Relaxed structures from a DFT study of a Ga vacancy near the interface of Al2O3 on Ga-terminated GaAs(001)

They can include metastable forms and reference structures, such as a clean host or a free molecule. Learned potentials proposed many of the starting structures, and made any amorphous part.

A periodic cell (Al56As48Ga55H2O95, net moment 1 μB), relaxed in r2SCAN:
256
Lattice="11.3358 0 0 0 11.3358 0 -0.0466 0.1965 31.2178" pbc="T T T"
Ga 8.664 8.697 0.166
Ga 2.571 8.82 0.242
Ga 8.162 2.741 0.268
O 1.73 4.086 0.256
Ga 5.793 5.502 0.329
Ga 0.129 11.255 0.319
Ga 5.266 0.47 0.499
Ga 2.861 2.905 0.992
As 9.815 4.29 1.387
As 1.258 7.15 1.48
As 7.062 7.265 1.489
As 4.1 10.054 1.712
As 9.892 10.058 1.743
As 1.335 1.332 1.919
As 6.963 1.458 1.882
As 4.368 4.442 1.961
Ga 8.46 5.74 2.922
Ga 11.22 2.966 2.997
Ga 2.694 5.843 3.047
Ga 5.608 8.602 3.011
Ga 11.292 8.534 3.059
Ga 8.446 0.04 3.204
Ga 5.698 2.964 3.338
Ga 2.782 11.347 3.305
As 9.844 1.561 4.51
As 1.326 4.348 4.457
As 9.847 7.122 4.453
As 4.161 7.227 4.47
As 6.997 9.955 4.539
As 4.202 1.507 4.622
As 7.135 4.431 4.572
As 1.321 9.92 4.589
Ga 11.257 0.097 5.917
Ga 5.591 5.8 5.901
Ga 11.273 5.753 5.916
Ga 8.44 8.531 5.924
Ga 5.618 0.068 5.995
Ga 2.735 2.948 5.951
Ga 8.474 2.95 5.981
Ga 2.781 8.574 5.992
As 4.187 4.375 7.329
As 9.857 9.992 7.32
As 1.337 1.491 7.357
As 7.041 1.521 7.365
As 9.882 4.35 7.381
As 1.35 7.154 7.367
As 6.995 7.168 7.371
As 4.188 10.001 7.393
Ga 8.461 0.073 8.748
Ga 5.588 2.939 8.757
Ga 11.273 2.908 8.783
Ga 8.425 5.749 8.777
Ga 2.831 5.821 8.802
Ga 5.546 8.545 8.831
Ga -0.009 8.645 8.795
Ga 2.718 11.367 8.814
As 1.384 4.338 10.127
As 7.042 10.001 10.147
As 4.176 1.5 10.154
As 9.868 1.464 10.196
As 6.997 4.344 10.204
As 9.844 7.2 10.151
As 4.058 7.302 10.307
As 1.456 9.899 10.302
Ga 5.646 0.099 11.528
Ga 11.281 5.752 11.491
Ga 2.751 2.914 11.559
Ga 8.402 2.861 11.615
Ga 5.553 5.842 11.585
Ga 8.436 8.604 11.598
Ga 0.001 11.38 11.621
As 4.157 4.343 12.932
As 9.892 4.311 12.909
As 1.373 1.531 13.032
As 6.982 7.248 13.025
As 9.878 9.982 13.033
As 6.988 1.45 13.094
As 1.241 7.028 13.109
As 4.352 10.127 13.106
Ga 8.486 5.762 14.224
Ga 2.881 0.189 14.435
Ga 5.491 2.949 14.387
Ga 11.276 2.979 14.422
Ga 2.795 5.676 14.444
Ga 11.302 8.612 14.492
Ga 8.436 11.31 14.487
Ga 5.563 8.586 14.599
As 6.998 4.439 15.562
As 9.872 1.49 15.79
As 9.833 7.042 15.81
As 1.592 9.973 15.767
As 4.002 7.181 15.89
As 4.125 1.664 15.993
As 1.352 4.305 15.951
As 7.094 9.954 16.089
Ga 8.226 2.894 16.881
Ga 0.226 0.191 16.966
Ga 5.623 5.809 17.036
Ga 5.815 0.4 17.219
Ga 0.163 5.979 17.314
Ga 8.21 8.014 17.345
Ga 2.377 2.723 17.607
Ga 2.648 8.582 17.678
O 6.996 1.783 17.878
O 6.668 7.148 17.946
O 0.904 7.682 17.894
H 5.042 4.737 18.03
O 1.288 1.237 18.185
O 8.707 3.7 18.446
O 11.167 10.407 18.42
O 4.317 8.397 18.635
O 4.787 11.234 18.685
Al 11.106 8.701 18.808
O 11.254 5.09 18.919
O 9.431 7.999 18.859
O 2.823 3.892 18.997
O 2.319 9.982 19.213
Al 7.544 2.436 19.494
Al 5.819 7.619 19.533
Al 1.117 11.292 19.553
Al 10.03 3.879 19.671
Al 4.023 9.753 19.782
Al 5.209 0.793 20.104
O 6.39 3.781 20.077
Al 4.386 4.053 20.077
Al 1.385 4.756 20.12
O 4.917 6.059 20.21
O 6.921 0.76 20.311
O 9.133 2.311 20.304
O 0.341 3.172 20.342
O 1.882 6.605 20.277
O 7.34 6.912 20.399
O 6.075 9.31 20.426
Al 8.881 7.687 20.58
O -0.016 8.602 20.586
O 4.351 2.236 20.689
Al 7.237 5.199 20.805
O 10.897 11.285 20.767
O 9.049 4.916 20.856
O 1.858 0.885 20.999
Al 3.466 6.699 21.036
O 8.739 9.368 21.109
O 3.836 8.449 21.157
Al 7.333 10.503 21.196
O 4.283 11.019 21.181
O 3.081 4.658 21.27
Al 9.739 1.131 21.35
Al 0.577 7.077 21.408
Al 10.406 9.805 21.588
Al 0.9 2.213 21.664
O 0.314 5.294 21.652
Al 3.389 1.188 21.823
O 9.89 7.137 22.048
O 8.568 0.246 22.223
Al 5.02 9.28 22.245
Al 9.996 5.262 22.392
O 6.76 5.209 22.522
O 10.771 1.849 22.617
O 2.168 2.742 22.814
O 6.47 10.332 22.836
O 3.545 6.556 22.909
Al 2.978 4.485 23.028
O 1.053 7.685 23.018
O 6.037 7.875 23.029
O 6.675 2.111 23.258
O 9.024 3.854 23.31
Al 5.39 6.188 23.321
O 10.753 9.694 23.322
O 3.987 0.85 23.461
Al 7.232 3.796 23.505
O 4.629 4.373 23.613
O 3.724 9.406 23.603
Al 7.659 0.348 23.753
Al 10.649 7.62 23.828
Al 2.648 7.919 23.796
Al 9.844 2.457 24.002
O 10.637 5.824 24.027
Al 7.138 8.859 24.085
O 1.491 0.691 24.28
Al 5.337 1.62 24.275
Al 0.378 10.672 24.473
Al 3.079 10.895 24.462
Al 1.541 2.573 24.614
O 2.03 4.443 24.558
O 8.246 10.19 24.564
O 8.771 7.808 24.68
O 8.762 1.394 24.838
O 11.16 3.085 24.96
O 1.76 9.69 25.019
O 5.295 6.286 25.076
O 6.421 0.498 25.209
O 6.815 4.212 25.154
Al 5.003 4.454 25.403
Al 10.869 4.805 25.402
O 4.679 2.647 25.518
O 2.325 7.183 25.472
Al 9.477 9.384 25.507
O 11.016 8.171 25.572
O 6.11 8.957 25.62
O 10.605 10.779 25.826
O 3.985 11.393 25.943
Al 2.245 5.461 26.019
Al 1.331 8.463 26.235
O 9.388 5.129 26.331
Al 5.85 7.335 26.34
Al 7.794 1.151 26.419
O 2.03 2.307 26.376
Al 5.649 10.524 26.376
Al 8.959 7.095 26.503
Al 3.705 1.73 26.608
O 3.755 4.863 26.648
Al 7.601 4.568 26.711
O 0.626 5.234 26.74
O 7.335 6.503 26.816
O 7.924 2.782 27.04
O 8.869 8.908 27.098
O 4.611 7.231 27.586
Al 10.542 11.09 27.555
O 6.687 11.489 27.611
O 9.08 0.689 27.803
Al 0.864 2.3 27.776
O 6.051 4.524 27.8
O 2.087 9.014 27.758
O 4.829 9.836 27.853
O 0.704 0.555 28.021
O 10.676 3.162 27.991
O 9.944 6.915 27.996
Al 10.4 5.173 28.103
O 4.351 1.675 28.224
Al 4.511 5.535 28.264
Al 9.015 2.65 28.431
Al 3.744 8.533 28.395
O 11.007 9.697 28.508
O 8.631 4.513 28.752
Al 9.654 8.547 28.767
Al 4.822 11.308 28.783
Al 1.422 10.35 28.922
O 1.861 2.839 29.124
O 3.038 5.38 29.124
Al 7.69 11.453 29.221
Al 6.954 4.858 29.293
O 3.019 11.291 29.3
Al 3.136 1.72 29.541
O 0.101 5.346 29.584
O 5.688 6.036 29.733
O 8.424 9.84 29.713
Al 1.714 4.576 29.799
O 8.283 1.845 29.88
O 3.513 8.481 30.074
O 6.008 11.447 30.089
H 10.777 0.957 30.398
O 9.783 7.724 30.471
O 1.169 10.138 30.707
O 6.9 4.22 30.926
O 3.942 1.972 31.063
Ga 10.858 6.259 31.143

A periodic cell (Al56As48Ga55H2O95, net moment 1 μB), relaxed in r2SCAN:
256
Lattice="11.3358 0 0 0 11.3358 0 -0.0466 0.1965 31.2178" pbc="T T T"
Ga 8.668 8.696 0.165
Ga 2.575 8.82 0.239
Ga 8.164 2.74 0.268
O 1.727 4.08 0.259
Ga 5.796 5.503 0.328
Ga 0.134 11.254 0.32
Ga 5.267 0.468 0.497
Ga 2.863 2.902 0.992
As 9.818 4.289 1.393
As 1.261 7.15 1.484
As 7.066 7.264 1.494
As 4.103 10.053 1.717
As 9.896 10.057 1.747
As 1.339 1.329 1.926
As 6.965 1.458 1.886
As 4.37 4.442 1.962
Ga 8.462 5.74 2.927
Ga 11.223 2.963 3.003
Ga 5.612 8.6 3.016
Ga 2.697 5.842 3.051
Ga 11.296 8.533 3.064
Ga 8.45 0.04 3.208
Ga 5.7 2.966 3.341
Ga 2.784 11.343 3.312
As 9.848 1.558 4.521
As 1.328 4.346 4.463
As 9.849 7.121 4.46
As 4.163 7.226 4.478
As 7.002 9.956 4.546
As 4.206 1.508 4.628
As 7.135 4.431 4.581
As 1.325 9.917 4.6
Ga 11.261 0.092 5.934
Ga 11.271 5.747 5.924
Ga 5.589 5.802 5.917
Ga 8.444 8.531 5.934
Ga 5.625 0.071 6.003
Ga 2.737 2.946 5.961
Ga 8.475 2.948 5.991
Ga 2.785 8.571 6.005
As 4.192 4.368 7.344
As 9.855 9.993 7.338
As 1.339 1.491 7.373
As 7.044 1.52 7.377
As 9.883 4.346 7.392
As 1.349 7.148 7.373
As 7.002 7.166 7.383
As 4.192 10.003 7.4
Ga 2.759 0.059 8.836
Ga 8.456 0.071 8.778
Ga 5.588 2.93 8.786
Ga 11.277 2.911 8.809
Ga 8.432 5.749 8.803
Ga 2.792 5.785 8.817
Ga 5.584 8.586 8.846
Ga 11.301 8.606 8.813
As 4.208 1.491 10.195
As 9.866 1.469 10.209
As 1.358 4.342 10.167
As 7.008 4.334 10.215
As 9.854 7.171 10.186
As 7.035 10.03 10.189
As 4.122 7.241 10.265
As 1.403 9.95 10.276
Ga 2.754 2.912 11.566
Ga 0 5.804 11.62
Ga 5.579 5.818 11.637
Ga 8.439 8.601 11.599
Ga 8.408 2.861 11.661
Ga -0.018 11.399 11.676
Ga 5.596 11.382 11.671
As 4.119 9.904 12.849
As 9.901 4.312 12.915
As 1.467 7.259 12.851
As 4.139 4.351 12.951
As 6.984 7.261 13.037
As 9.881 9.963 13.048
As 1.393 1.524 13.051
As 6.995 1.458 13.099
Ga 8.494 5.765 14.247
Ga 2.952 0.092 14.368
Ga 5.479 2.946 14.408
Ga 11.288 2.987 14.442
Ga 2.719 5.773 14.373
Ga 0.046 8.534 14.417
Ga 5.485 8.68 14.513
Ga 8.435 11.306 14.501
As 6.987 4.447 15.564
As 1.592 9.961 15.739
As 9.879 1.488 15.786
As 9.856 7.054 15.794
As 4.008 7.205 15.837
As 1.373 4.331 15.93
As 4.113 1.623 15.962
As 7.066 9.949 16.057
Ga 8.222 2.893 16.88
Ga 0.238 0.185 16.956
Ga 5.616 5.838 17.021
Ga 5.814 0.396 17.211
Ga 0.164 5.975 17.308
Ga 8.214 8.022 17.323
Ga 2.385 2.721 17.584
Ga 2.658 8.571 17.648
O 6.994 1.781 17.875
O 6.672 7.158 17.939
O 0.913 7.673 17.891
H 5.005 4.793 18.024
O 1.292 1.237 18.174
O 8.705 3.696 18.444
O 11.173 10.407 18.41
O 4.315 8.385 18.637
O 4.79 11.225 18.68
O 9.435 8.005 18.847
Al 11.115 8.699 18.796
O 11.255 5.085 18.915
O 2.829 3.879 18.991
O 2.316 9.982 19.207
Al 7.544 2.433 19.49
Al 5.826 7.619 19.528
Al 1.121 11.292 19.543
Al 10.029 3.876 19.667
Al 4.012 9.745 19.776
Al 5.211 0.782 20.099
O 6.386 3.779 20.068
Al 4.387 4.04 20.074
Al 1.387 4.749 20.111
O 4.931 6.06 20.221
O 6.923 0.754 20.31
O 9.132 2.309 20.304
O 0.341 3.167 20.338
O 1.885 6.596 20.274
O 7.349 6.912 20.39
O 6.076 9.303 20.433
Al 8.89 7.689 20.567
O -0.015 8.595 20.578
O 4.356 2.226 20.687
Al 7.232 5.201 20.797
O 10.899 11.282 20.761
O 9.047 4.912 20.853
O 1.859 0.883 20.995
Al 3.47 6.696 21.029
O 8.743 9.367 21.106
O 3.827 8.448 21.158
Al 7.337 10.5 21.195
O 4.284 11.011 21.179
Al 9.741 1.127 21.347
O 3.086 4.651 21.264
Al 0.58 7.072 21.402
O 0.316 5.289 21.65
Al 10.412 9.801 21.581
Al 0.902 2.21 21.66
Al 3.392 1.181 21.818
O 9.893 7.135 22.044
O 8.57 0.245 22.223
Al 5.02 9.281 22.235
Al 9.996 5.26 22.386
O 6.761 5.207 22.518
O 10.773 1.844 22.616
O 2.168 2.741 22.813
O 6.473 10.33 22.837
O 3.545 6.549 22.905
Al 2.978 4.483 23.022
O 1.054 7.682 23.013
O 6.036 7.873 23.026
O 6.677 2.109 23.257
O 9.025 3.853 23.31
Al 5.391 6.187 23.314
O 10.755 9.692 23.318
O 3.989 0.848 23.458
Al 7.234 3.795 23.501
O 4.629 4.368 23.609
O 3.726 9.405 23.602
Al 7.661 0.347 23.75
Al 10.651 7.619 23.821
Al 2.652 7.916 23.787
Al 9.846 2.455 23.998
O 10.637 5.823 24.024
Al 7.136 8.861 24.079
O 1.492 0.691 24.28
Al 5.338 1.62 24.27
Al 0.379 10.671 24.469
Al 3.08 10.893 24.459
Al 1.542 2.572 24.609
O 2.032 4.441 24.555
O 8.245 10.19 24.566
O 8.772 7.808 24.679
O 8.763 1.395 24.839
O 11.161 3.083 24.959
O 1.76 9.691 25.018
O 5.296 6.283 25.071
O 6.421 0.498 25.21
O 6.815 4.209 25.151
Al 5.002 4.453 25.396
Al 10.87 4.803 25.398
O 4.68 2.646 25.516
O 2.328 7.182 25.467
Al 9.478 9.382 25.503
O 11.018 8.168 25.57
O 6.11 8.955 25.617
O 10.606 10.777 25.824
O 3.985 11.391 25.943
Al 2.247 5.46 26.013
Al 1.334 8.461 26.229
O 9.39 5.126 26.332
Al 5.85 7.332 26.335
Al 7.793 1.152 26.417
O 2.031 2.306 26.375
Al 5.647 10.522 26.371
Al 8.961 7.095 26.499
Al 3.706 1.729 26.605
O 3.757 4.863 26.647
Al 7.601 4.568 26.706
O 0.628 5.233 26.738
O 7.337 6.502 26.812
O 7.926 2.782 27.043
O 8.872 8.908 27.097
O 4.613 7.229 27.585
Al 10.541 11.087 27.553
O 6.679 11.492 27.615
O 9.076 0.682 27.805
Al 0.867 2.298 27.773
O 6.057 4.524 27.804
O 2.088 9.011 27.756
O 4.832 9.833 27.852
O 0.704 0.552 28.021
O 10.679 3.16 27.992
O 9.946 6.913 27.995
Al 10.406 5.172 28.099
O 4.353 1.679 28.222
Al 4.516 5.532 28.263
Al 9.018 2.654 28.433
Al 3.747 8.534 28.393
O 11.009 9.697 28.511
O 8.639 4.512 28.759
Al 9.657 8.545 28.764
Al 4.838 11.313 28.772
Al 1.426 10.35 28.918
O 1.861 2.833 29.126
O 3.054 5.363 29.138
Al 7.696 11.453 29.219
Al 6.961 4.861 29.293
O 3.027 11.288 29.294
Al 3.14 1.716 29.539
O 0.108 5.346 29.583
O 5.699 6.042 29.734
O 8.426 9.838 29.715
Al 1.719 4.569 29.801
O 8.289 1.845 29.883
O 3.514 8.474 30.073
O 6.012 11.449 30.09
H 10.78 0.96 30.404
O 9.787 7.722 30.472
O 1.175 10.141 30.707
O 6.904 4.22 30.928
O 3.941 1.968 31.064
Ga 10.863 6.257 31.141

A periodic cell (Al56As48Ga55H2O95, net moment 1 μB), relaxed in r2SCAN:
256
Lattice="11.3358 0 0 0 11.3358 0 -0.0466 0.1965 31.2178" pbc="T T T"
Ga 8.664 8.697 0.165
Ga 2.571 8.82 0.24
Ga 8.161 2.741 0.268
O 1.729 4.085 0.256
Ga 5.792 5.502 0.329
Ga 0.129 11.254 0.319
Ga 5.265 0.47 0.498
Ga 2.859 2.903 0.991
As 9.814 4.29 1.391
As 1.257 7.15 1.483
As 7.062 7.265 1.491
As 4.1 10.054 1.714
As 9.891 10.058 1.744
As 1.334 1.331 1.922
As 6.962 1.458 1.884
As 4.367 4.441 1.962
Ga 8.459 5.741 2.925
Ga 11.22 2.965 3.001
Ga 2.693 5.841 3.049
Ga 5.607 8.601 3.013
Ga 11.291 8.534 3.061
Ga 8.446 0.04 3.206
Ga 5.696 2.965 3.34
Ga 2.78 11.345 3.307
As 9.845 1.559 4.515
As 1.325 4.346 4.462
As 9.844 7.123 4.458
As 4.159 7.226 4.474
As 6.996 9.954 4.543
As 4.2 1.507 4.626
As 7.132 4.432 4.577
As 1.32 9.918 4.592
Ga 11.257 0.093 5.923
Ga 5.586 5.802 5.907
Ga 11.27 5.751 5.919
Ga 8.437 8.531 5.93
Ga 5.618 0.069 5.998
Ga 2.733 2.944 5.958
Ga 8.473 2.951 5.982
Ga 2.777 8.57 5.995
As 4.184 4.375 7.337
As 9.857 9.99 7.328
As 1.335 1.486 7.367
As 7.04 1.521 7.367
As 9.88 4.349 7.384
As 1.346 7.152 7.372
As 6.991 7.167 7.38
As 4.184 9.999 7.395
Ga 8.462 0.076 8.751
Ga 5.589 2.941 8.76
Ga 11.27 2.909 8.79
Ga 8.426 5.747 8.784
Ga 2.805 5.801 8.809
Ga 5.553 8.564 8.836
Ga 11.307 8.623 8.805
Ga 2.733 11.371 8.822
As 1.365 4.337 10.145
As 4.18 1.505 10.161
As 9.863 1.468 10.199
As 7.001 4.338 10.206
As 9.841 7.184 10.168
As 7.047 10.008 10.153
As 4.084 7.263 10.296
As 1.417 9.923 10.297
Ga 5.659 0.114 11.534
Ga 11.307 5.78 11.547
Ga 2.749 2.919 11.562
Ga 8.409 2.868 11.625
Ga 5.567 5.821 11.603
Ga 8.438 8.604 11.601
Ga 11.316 11.394 11.641
As 4.15 4.345 12.941
As 9.895 4.315 12.913
As 1.372 1.537 13.037
As 1.368 7.158 12.957
As 6.984 7.249 13.03
As 9.876 9.977 13.041
As 6.996 1.461 13.102
As 4.366 10.142 13.098
Ga 8.492 5.765 14.231
Ga 2.878 0.184 14.433
Ga 5.486 2.954 14.395
Ga 11.278 2.99 14.43
Ga 2.761 5.728 14.392
Ga 0.009 8.578 14.439
Ga 8.44 11.31 14.493
Ga 5.559 8.59 14.597
As 6.998 4.443 15.564
As 9.876 1.493 15.791
As 9.848 7.05 15.797
As 1.588 9.968 15.757
As 1.363 4.326 15.934
As 3.998 7.181 15.877
As 4.124 1.66 15.99
As 7.095 9.956 16.087
Ga 8.226 2.895 16.881
Ga 0.229 0.188 16.96
Ga 5.621 5.815 17.032
Ga 5.815 0.4 17.218
Ga 0.165 5.98 17.307
Ga 8.219 8.012 17.336
Ga 2.376 2.73 17.596
Ga 2.654 8.58 17.663
O 6.994 1.785 17.877
O 6.671 7.152 17.94
O 0.91 7.682 17.89
H 5.036 4.748 18.03
O 1.288 1.241 18.178
O 8.705 3.701 18.445
O 11.168 10.41 18.417
O 4.318 8.398 18.634
O 4.788 11.232 18.683
Al 11.113 8.703 18.803
O 11.255 5.09 18.913
O 9.437 8 18.854
O 2.823 3.893 18.994
O 2.317 9.986 19.209
Al 7.544 2.438 19.492
Al 5.823 7.622 19.528
Al 1.118 11.296 19.547
Al 10.03 3.881 19.668
Al 4.017 9.753 19.779
Al 5.21 0.791 20.102
O 6.39 3.783 20.075
Al 4.388 4.052 20.072
Al 1.385 4.758 20.114
O 4.923 6.065 20.21
O 6.922 0.76 20.311
O 9.133 2.313 20.304
O 0.341 3.174 20.339
O 1.884 6.605 20.274
O 7.345 6.915 20.393
O 6.076 9.309 20.43
Al 8.887 7.69 20.575
O -0.015 8.602 20.583
O 4.353 2.235 20.685
Al 7.236 5.204 20.801
O 10.899 11.288 20.764
O 9.05 4.918 20.854
O 1.859 0.889 20.995
Al 3.469 6.7 21.031
O 8.742 9.371 21.105
O 3.832 8.451 21.156
Al 7.335 10.504 21.195
O 4.283 11.018 21.18
Al 9.74 1.133 21.348
O 3.087 4.66 21.266
Al 0.58 7.079 21.405
O 0.316 5.296 21.649
Al 10.409 9.807 21.584
Al 0.901 2.216 21.661
Al 3.39 1.189 21.819
O 9.891 7.139 22.047
O 8.57 0.248 22.222
Al 5.02 9.283 22.239
Al 9.997 5.264 22.389
O 6.762 5.212 22.52
O 10.773 1.851 22.616
O 2.169 2.745 22.812
O 6.472 10.334 22.836
O 3.546 6.555 22.907
Al 2.981 4.488 23.024
O 1.055 7.687 23.016
O 6.037 7.877 23.027
O 6.677 2.113 23.257
O 9.025 3.857 23.309
Al 5.392 6.19 23.318
O 10.755 9.696 23.32
O 3.988 0.853 23.459
Al 7.233 3.799 23.503
O 4.631 4.373 23.612
O 3.726 9.409 23.602
Al 7.661 0.35 23.751
Al 10.65 7.622 23.824
Al 2.651 7.92 23.791
Al 9.845 2.459 24
O 10.638 5.826 24.025
Al 7.137 8.863 24.082
O 1.491 0.694 24.278
Al 5.338 1.623 24.272
Al 0.379 10.675 24.471
Al 3.08 10.897 24.459
Al 1.542 2.576 24.61
O 2.032 4.445 24.556
O 8.246 10.192 24.565
O 8.772 7.81 24.68
O 8.763 1.397 24.838
O 11.161 3.087 24.959
O 1.76 9.695 25.019
O 5.296 6.287 25.074
O 6.421 0.5 25.209
O 6.816 4.214 25.152
Al 5.004 4.456 25.401
Al 10.87 4.806 25.4
O 4.681 2.649 25.517
O 2.327 7.186 25.469
Al 9.478 9.386 25.505
O 11.018 8.173 25.57
O 6.111 8.959 25.619
O 10.606 10.781 25.825
O 3.985 11.395 25.942
Al 2.246 5.463 26.016
Al 1.333 8.465 26.232
O 9.39 5.13 26.331
Al 5.85 7.336 26.338
Al 7.792 1.154 26.418
O 2.03 2.309 26.375
Al 5.647 10.525 26.373
Al 8.96 7.098 26.5
Al 3.705 1.732 26.606
O 3.756 4.866 26.647
Al 7.601 4.57 26.709
O 0.627 5.235 26.738
O 7.336 6.505 26.815
O 7.924 2.784 27.041
O 8.871 8.911 27.097
O 4.612 7.233 27.586
Al 10.54 11.091 27.555
O 6.681 11.494 27.614
O 9.076 0.687 27.804
Al 0.865 2.301 27.773
O 6.052 4.527 27.8
O 2.087 9.015 27.757
O 4.829 9.837 27.852
O 0.704 0.556 28.021
O 10.676 3.163 27.991
O 9.946 6.917 27.995
Al 10.402 5.175 28.1
O 4.351 1.68 28.222
Al 4.511 5.536 28.262
Al 9.015 2.654 28.432
Al 3.745 8.535 28.394
O 11.007 9.7 28.511
O 8.632 4.515 28.754
Al 9.655 8.548 28.765
Al 4.831 11.314 28.776
Al 1.424 10.352 28.92
O 1.86 2.838 29.124
O 3.04 5.378 29.126
Al 7.693 11.455 29.22
Al 6.955 4.86 29.292
O 3.022 11.291 29.296
Al 3.137 1.719 29.539
O 0.102 5.347 29.584
O 5.689 6.038 29.734
O 8.424 9.841 29.714
Al 1.715 4.575 29.798
O 8.285 1.847 29.881
O 3.512 8.479 30.074
O 6.009 11.45 30.09
H 10.776 0.958 30.401
O 9.783 7.724 30.471
O 1.171 10.141 30.707
O 6.901 4.22 30.927
O 3.939 1.971 31.063
Ga 10.858 6.259 31.142
